US2O9 (space group P-1); DFT-r2SCAN; static dielectric constant: 6
TbNiSO₇H₃ (space group Pnma); r2SCAN+U and HSE06; static dielectric constant: 8